{"formula": "PtNi₅Al₆", "sg": "#123", "case": "neutral Ni-on-Pt antisite defect (NiPt), 48-atom simulation cell", "xc": "DFT-HSE06", "density of electronic states g(E) within roughly 0.4 eV on either side of the Fermi level [states/eV per atom]": 0.288}
{"formula": "C40 NbGe₂", "case": "neutral Nb-on-Ge antisite defect (NbGe), 27-atom simulation cell", "xc": "DFT-r2SCAN", "average nearest-neighbor outward relaxation at the defect site [Å]": 0.018, "maximum atomic displacement in the host lattice [Å]": 0.112}
{"formula": "La₂Cu₂P₃", "sg": "#2", "case": "S on the P site (SP) (8-fold site), 1 out of 12", "xc": "DFT-PBEsol", "substitution energy [eV]": -0.6}
{"formula": "ordered W₀.₇₅Mo₀.₂₅(100)", "sg": "#139", "case": "8.9-Å-thick slab", "xc": "DFT-HSE06", "remark": "doubtful: it includes the strain energy of another functional's geometry", "surface energy σ [J m⁻²]": 3.7}
{"formula": "NbMoCr₃C₂", "sg": "#8", "xc": "DFT-HSE06", "E_f [eV/atom]": 0.3}
{"formula": "ordered Mg₀.₂₅Cd₀.₇₅S₀.₂₅Te₀.₇₅(112̄0)", "sg": "#156", "case": "11.1-Å-thick slab", "xc": "N12-SX", "remark": "doubtful: it includes the strain energy of another functional's geometry", "surface energy σ [J m⁻²]": 0.1}
{"formula": "TiSnSe₂Te₂", "sg": "#10", "case": "isolated sheet, 1 monolayer", "xc": "rVV10", "cleavage energy Ecl [J m⁻²]": 0.4}
{"formula": "TiTa₄W₅(110)", "sg": "#123", "case": "9.0-Å-thick slab", "xc": "DFT-PBEsol", "density of electronic states g(E) within roughly 0.2 eV on either side of the Fermi level [states/eV per atom]": 0.937}
{"formula": "CoCu₂", "sg": "#10", "xc": "DFT-PBEsol", "average volume per atom [Å³/atom]": 11}
{"formula": "CdZn₂STe₂", "sg": "#156", "xc": "mBEEF", "CBM effective mass [m₀]": 0.14}
{"formula": "MgZrPdCu", "sg": "#216", "xc": "DFT-r2SCAN", "unit cell dimension a [Å]": 6.448, "density [g/cm^3]": 7.074, "avg. NN distance rNN [Å]": 2.792, "shortest nearest-neighbor distance [Å]": 2.792}
{"formula": "WC-type HfS(112̄0)", "case": "8.4-Å-thick slab", "xc": "DFT-HSE06", "density of electronic states g(E) within roughly 0.2 eV on either side of the Fermi level [states/eV per atom]": 0.445}
{"formula": "ordered Cd₀.₃₇₅Zn₀.₆₂₅Se₀.₅Te₀.₅", "sg": "#160", "case": "Br on the Se site (BrSe) (site 2 of 4), dopant: Br, 25%", "xc": "HSE12s", "remark": "doubtful", "total spin moment ms of the cell [μB]": 0.125, "largest atomic spin magnetic moment [μB]": 0.059}
{"formula": "RuTlOCl₄", "case": "Te on the Cl site (TeCl) in a sheet, 1 out of 16", "xc": "DFT-HSE06", "remark": "doubtful", "WF [eV]": 6.8}
{"formula": "LaRhCuZn", "sg": "#160", "case": "neutral Rh-on-La antisite defect (RhLa), 32-atom simulation cell", "xc": "DFT-r2SCAN", "average nearest-neighbor outward relaxation at the defect site [Å]": -0.093, "maximum atomic displacement in the host lattice [Å]": 1.261}
{"formula": "Rh₃NiAl₆", "sg": "#156", "case": "neutral missing Rh atom (VRh) (site 2 of 3), pure-element reservoirs, 30-atom supercell", "xc": "DFT-PBEsol", "ΔEf [eV]": 2.2}
{"formula": "UPS", "sg": "#129", "case": "neutral missing P atom (VP), pure-element reservoirs, 24-atom supercell", "xc": "DFT (LDA)", "remark": "doubtful: it includes the strain energy of another functional's geometry", "ΔEf [eV]": 1.9}
{"formula": "ordered Zn₀.₅Cd₀.₅Sn₃Te₄", "sg": "#139", "xc": "v2-sregTM", "density of electronic states g(E) within roughly 0.4 eV on either side of the Fermi level [states/eV per atom]": 0.196}
{"formula": "ZrWMoN₂", "sg": "#9", "case": "neutral missing Zr atom (VZr), pure-element reservoirs, 30-atom supercell", "xc": "DFT-HSE06", "remark": "doubtful: it includes the strain energy of another functional's geometry", "ΔEf [eV]": 3.7}
{"formula": "ordered CsK₀.₅Rb₀.₅Te₃", "sg": "#8", "xc": "DFT-r2SCAN", "average volume per atom [Å³/atom]": 44}
{"formula": "Hg2SnGeAs4", "sg": "I-4", "case": "neutral Ge vacancy, 32-atom cell, from the pure elements", "xc": "PET-OMAD-S (machine-learned potential)", "ΔEf [eV]": 1.6}
{"formula": "MgAl₃Sc₂Cd₂", "sg": "#71", "xc": "PET-OMAD-S (machine-learned potential)", "K0 [GPa]": 69}
{"formula": "Sr₃PtAl₃Sn₂", "sg": "#189", "xc": "DFT (LDA)", "density of electronic states g(E) within roughly 0.4 eV on either side of the Fermi level [states/eV per atom]": 0.464}
{"formula": "TiNbAl(101̄0)", "sg": "#194", "case": "7.9-Å-thick slab", "xc": "DFT-r2SCAN", "WF [eV]": 4.0}